Simulation summary

* BaSr5O6 (C2/m): r²SCAN-L (remark: doubtful) electron effective mass m* 0.53 m_0
* NbS2H, selenium at the sulfur position in a sheet, site fraction 1/18: hybrid DFT (HSE06) lattice parameter a 3.315 Å, thickness between the outermost atoms 3.418 Å, ⟨dNN⟩ (dopant site, 6-fold coordination) 2.609 Å, change in the in-plane area per atom 0.286 %
* CoNi7Si2Ge2 (Pm), aluminum at the nickel position (next to 1 Co, 1 Ge, 7 Ni and 4 Si), site fraction 1/14: DFT (r2SCAN) ΔE_sub 0.71 eV
* Hf2ZrTiSe8, freestanding sheet: TASK electron affinity 5.02 eV
* ScCo6Ge4Si2 (P6/mmm): DFT (PBEsol) (remark: without LO-TO splitting) highest-frequency Γ mode without LO–TO splitting 435 cm-1
* GeSiO4 (Cmmm), (010) face, slab thickness = 12.3 Å: DFT (r2SCAN) calculated minimum direct band gap 3.178 eV
* CoS2Cl2 (C2/m), (001) face, slab thickness = 13.9 Å: r²SCAN+rVV10 (remark: doubtful: a missing or small moment may come from starting with too little spin, or none) surface energy γ 0.56 J/m²
* InSnSb (R3m), (11-20) surface, 8.5 Å film: PET-MAD-S 1.6 (machine-learned potential) surface energy γ 0.33 J/m²
* In4GaAl3P8 (Pm), neutral Al vacancy (site 1 of 3), 32-atom cell: r²SCAN+rVV10 (remark: doubtful: the moment doesn't fit the electron count, so bands are partly filled on this k-mesh) net magnetic moment of the simulation cell (spin only) 1.556 Bohr magnetons, maximum site-projected spin moment 0.324 Bohr magnetons
* CdZn4Se2Te3 (Cm), (010) face, slab thickness = 8.5 Å: DFT (PBEsol) surface energy γ 0.33 J/m²
* RhNiZn2 (Fm-3m), (110) surface, 8.2 Å film: PET-OMat-S (machine-learned potential) surface energy γ 1.50 J/m²
* Ba3Nb2S7 (I4/mmm), antimony at the niobium position, site fraction 1/4: hybrid DFT (HSE06) density of states within about 0.4 eV of the Fermi energy 0.261 states/eV per atom
* ScCo4Al8 (Immm): r²SCAN+SOC density of states within about 0.4 eV of the Fermi energy 0.653 states/eV per atom
* ZrRhAs (F-43m): DFT (PBEsol) bulk modulus 163 GPa
* In5Ga2P6As (R3m), neutral In vacancy (site 1 of 5), 42-atom cell, from the pure elements: MACE-MPA-0+D3(BJ) (machine-learned potential) formation energy 3.04 eV
* La2NiAl4Ge2 (I4/mmm), strontium at the lanthanum position, site fraction 1/8: DFT (r2SCAN) density of states within about 0.4 eV of the Fermi energy 0.425 states/eV per atom